DFT results

Q: What does r2SCAN give for a pair made of an interstitial H atom and substitutional S (H_{i}–S_{C}) in C [#227] (charge -1, Cs symmetry, local vibrational mode: the highest of 3, mainly a stretch of S-H)?
A: The harmonic vibrational wavenumber is 3116 cm-1, the harmonic wavenumber with deuterium substituted for the hydrogen atom of the defect is 2229 cm-1 and the harmonic vibrational wavenumber after ³²S → ³⁴S substitution of one S atom 1.28 Å from the H of the defect is 3114 cm-1.

Task: estimate the LDA result for an antiparallel bilayer of GaSe-type AlTe sliding from AbbA BaaB to AbbA CbbC stacking (sites lettered from the bottom, anions in capitals) (remark: not checked against measurements).
Answer: a (fixed at the monolayer value) 4.025 angstrom, per-cell sliding energy barrier out of AbbA BaaB stacking 19.57 meV per unit cell, sliding barrier per area (out of AbbA BaaB stacking) 1.395 meV/Å², interlayer slip barrier out of AbbA CbbC stacking 16.60 meV per unit cell and peak interlayer shear stress (out of AbbA BaaB stacking) 283 MPa

Task: estimate the RPBE//rev-vdW-DF2 result for the reaction Mo(PhEt)2* → Mo(cyclo[C(CHCH3)CHCHCHCHCH])(PhEt)* + H* on Mo(321) precovered with 9.0 NH per nm² (1.67 nm² cell, PhEt: ethylbenzene) (remark: the layer rearranges into a higher form than its reference, and a lower one may exist; the search may have missed a lower arrangement of the layer; the reactant is unbound in this method, so this means little).
Answer: energy barrier for the surface reaction from the adsorbed initial state 4.12 eV

Q: What does PBEsol on r2SCAN geometries give for interstitial Au in Ta2AlC [P63/mmc] (remark: not checked against measurements)?
A: The dissolution energy of Au, referenced to bulk Au is 1.19 eV.

Task: estimate the RPBE//rev-vdW-DF2 result for Al(CH3)I adsorbate on Al/Cu-terminated η2-CuAl(001) slab (axes b < c < a) (remark: the same calculation in rev-vdW-DF2 missed its lab check).
Answer: energy of formation from Al(s), CH4(g), HI(g) and H2(g) -0.90 eV

Task: estimate the HSE06 ΔSCF on r2SCAN+rVV10 geometries result for a C atom (in a molecule with no bond to the surface; bonded to 3 H and C; one of 4 alike) of intact adsorbed Si(OEt)4 on hydroxylated α-Al2O3(0001), with 15.3 bridging OH per nm² (coverage 0.73 per nm²) (remark: not checked against measurements).
Answer: C 1s binding energy shift vs. C bonded to 3 H and C in gas-phase TEOS -0.81 eV

Task: estimate the ωB97X-D3(BJ) result for gaseous GeCl2I2.
Answer: permanent dipole moment 1.12 D

Q: What does TASK on r2SCAN+rVV10 geometries give for a shorted capacitor of wurtzite Al0.67Sc0.33N (0001) between Ru(0001) electrodes (8 cation planes thick, ordered alloy with zigzag chains of the rarer cation, hcp Ru strained to fit the film, abrupt single-domain model, with 1/3 N added for each outermost cation at its top interface, polarized away from the top interface) (remark: not checked against measurements)?
A: The change in electron barrier height at the top interface relative to the stoichiometric interface is 0.63 eV.